Simulation summary

| Crystal | Space group | Theory | Electron effective mass m* [m_e] |
|---|---|---|---|
| LiNa2Sb | F-43m | r²SCAN | 0.28 |
| Mg4SrO5 | C2/m | r²SCAN | 0.39 |
| GaAlZn2Ag2S6 | P1 | r2SCAN+D4 | 0.22 |
| TeAsBr | P3m1 | HSE06+D3(BJ) | 0.25 |